Computed values

a-Si$_{0.685}$B$_{0.137}$N$_{0.178}$:H (27 at.% H, density 1.971 g/cm³); r²SCAN+rVV10 (remark: a learned potential made the glass; this method failed its lab check; its conductivities tend to be low); k$_{AF}$ (T = 100 K) 0.322 W/(m·K); k$_{AF}$ (T = 150 K) 0.425 W/(m·K); k$_{AF}$ (T = 200 K) 0.488 W/(m·K); k$_{AF}$ (T = 250 K) 0.527 W/(m·K); k$_{AF}$ (T = 400 K) 0.582 W/(m·K); k$_{AF}$ (T = 500 K) 0.598 W/(m·K)
a-Ge–As–Te–S (9 at.% Ge, 15 at.% As, 56 at.% Te and 20 at.% S); r²SCAN+rVV10 (remark: a learned potential made the glass; this method failed its lab check; its conductivities tend to be low); k$_{AF}$ (T = 600 K) 0.131 W/(m·K)
a-SiBaON (35.7 at.% Si, 2.7 at.% Ba, 37 at.% O and 24.7 at.% N); r²SCAN+rVV10 (remark: a learned potential made the glass); constant-volume specific heat (harmonic approximation, 100 K) 0.201 J/g·K; constant-volume specific heat (harmonic approximation, 150 K) 0.332 J/g·K; constant-volume specific heat (harmonic approximation, 200 K) 0.447 J/g·K; constant-volume specific heat (harmonic approximation, 250 K) 0.548 J/g·K; constant-volume specific heat (harmonic approximation, 300 K) 0.632 J/g·K; constant-volume specific heat (harmonic approximation, 400 K) 0.761 J/g·K
a-Ge–Sb–Se (35 at.% Ge, 13 at.% Sb and 52 at.% Se); r²SCAN with HSE06's shift (remark: a learned potential made the glass; this method failed a lab check: Tauc gap, between like materials); theoretical band gap energy by the Tauc method 1.163 eV
Mo–Ti–Si metallic glass (72 at.% Mo, 16 at.% Ti and 12 at.% Si); DFT-r2SCAN (remark: a learned potential made the glass); electrical resistivity at 300 K from the Kubo-Greenwood formula 132 μΩ·cm
amorphous hafnium magnesium oxide (Mg/(Hf+Mg) = 0.5); r²SCAN+rVV10 (remark: a learned potential made the glass); site-averaged Hf Born charge 4.70 e; site-averaged Mg Born charge 2.09 e; site-averaged O Born charge -2.26 e
a-As–Sb–S (24 at.% As, 7 at.% Sb and 69 at.% S); r²SCAN+rVV10 (remark: a learned potential made the glass); mass per unit volume 3.015 g/cm³; Young's modulus of elasticity 14.969 GPa; mean bond distance 2.286 Å; energy of formation from the elements -0.045 eV atom⁻¹
a-Si:H (43 at.% H, density 1.706 g/cm³); r²SCAN+rVV10 (remark: a learned potential made the glass); Young's modulus of elasticity 43.653 GPa; mean coordination number 3.982; mean bond distance 2.352 Å; energy of formation from the elements 0.158 eV atom⁻¹; mean normal stress (positive in compression) 0.028 GPa
amorphous Fe83B12P5; DFT-r2SCAN (remark: a learned potential made the glass); constant-volume specific heat (harmonic approximation, 100 K) 0.241 J/g·K; constant-volume specific heat (harmonic approximation, 150 K) 0.337 J/g·K; constant-volume specific heat (harmonic approximation, 200 K) 0.392 J/g·K; constant-volume specific heat (harmonic approximation, 250 K) 0.426 J/g·K; constant-volume specific heat (harmonic approximation, 300 K) 0.447 J/g·K; constant-volume specific heat (harmonic approximation, 400 K) 0.472 J/g·K
amorphous silicon scandium oxide (Sc/(Si+Sc) = 0.14); a learned potential; density (d) 2.325 g/cm³; atomic number density 66.895 atoms/nm³; mean cation coordination number 4.159
amorphous indium silicon tin oxide (Si/(In+Si+Sn) = 0.28, Sn/(In+Si+Sn) = 0.11); r²SCAN+rVV10 (remark: a learned potential made the glass; this method failed its lab check; its conductivities tend to be low); κ$_{AF}$ at 300 K 0.633 W/(m·K); thermal diffusivity (300 K) 0.277 mm²/s
amorphous In50Ge30Si20 oxide; r²SCAN+rVV10 (remark: a learned potential made the glass); volumetric mass density 5.23 g/cm³